TiTaRu2 in P4/mmm, +2% uniaxial strain along [001] / PBE / near-Fermi-level density of states (DOS, window half-width ≈ 0.2 eV) 0.827 states/eV per atom / ⟨vF⟩ 3.285 10⁵ m/s / elastic strain energy 2.054 meV/atom / uniaxial normal stress (compression negative) 2.742 GPa
orthorhombic TiWSi2 in #25, (001)-plane biaxial strain: -1% / WC / near-Fermi-level density of states (DOS, window half-width ≈ 0.2 eV) 0.420 states/eV per atom / ⟨vF⟩ 5.738 10⁵ m/s
Ti2S2Se, sheet / HSE06 (remark: doubtful: this k-mesh is coarse for a metal) / vacuum work function 4.43 eV
4H-SiC, (11-20)-plane biaxial strain: +2% / PBE / harmonic average of the effective mass of holes over crystal directions 0.641 m_e / elastic strain energy 13.48 meV/atom / direction-averaged in-plane stress σip (positive for tension) 10.07 GPa [observed: unstrained SiC (4H, P63mc): hole mass 1 m_e (density-of-states)]
orthorhombic Ag2FBr in #38 / PBEsol / density ρ 6.957 g/cm3 / average nearest-neighbor distance ⟨dNN⟩ 2.584 angstrom / lattice parameter a 3.740 angstrom / b 3.507 angstrom / ⟨d⟩ from the F site to its 6 NNs 2.569 angstrom
orthorhombic CSi5 in #44 / PET-OMat-S (machine-learned potential) / ΔHf 0.12 eV per atom
trigonal Ga2InSc3N6 in #156, -3.6% (0001) biaxial strain, out-of-plane dimension fixed / PBEsol (remark: doubtful: two programs disagree under PBEsol) / elastic strain energy 51.20 meV/atom
trigonal ZnCd2SeTe2 in #156, (0001)-plane biaxial strain: +0.75% / Stillinger-Weber (force field) (remark: without LO-TO splitting) / highest optical phonon frequency at Γ 267 cm-1
Hf3S2Te3Se, ultrathin sheet / PBEsol / vacuum work function 4.88 eV
orthorhombic Ni3LuCa2O7 in #47 / PBE+U / mean atomic volume 12.2 Å³/atom
monoclinic PdPtTe2S2 in #10 / r²SCAN / lattice parameter a 5.315 angstrom / b 3.778 angstrom / cell length c 6.757 angstrom / density ρ 7.618 g/cm3 / average nearest-neighbor distance ⟨dNN⟩ 2.488 angstrom / lattice parameter β (conventional cell) 94.09 °
GdScO3 in Pnma, -1.5% biaxial strain in the (001) plane / rigid-ion Morse (force field) / elastic strain energy 5.427 meV/atom / direction-averaged in-plane stress σip (positive for tension) -4.680 GPa